transition state of the gas-phase protolysis Pt(CH3)(cod)F + HF → Pt(cod)F2 + CH4, singlet path; cod: 1,5-cyclooctadiene by ωB97X-D3(BJ) → r(Pt–C) for the bond being broken 2.34 Å, Mayer bond index of the breaking Pt···C bond 0.45, r(H–F) for the bond being broken 1.29 Å, Mayer bond index of the breaking H···F bond 0.33, distance between the Pt and F atoms of the bond being made 2.38 Å, Pt–F Mayer bond order (forming bond) 0.23